DFT results

WC gives the (100) Pd₂CaPAs surface (I4mm) (thickness t = 8.4 Å) a density of states within about 0.2 eV of the Fermi energy of 0.392 states/eV per atom.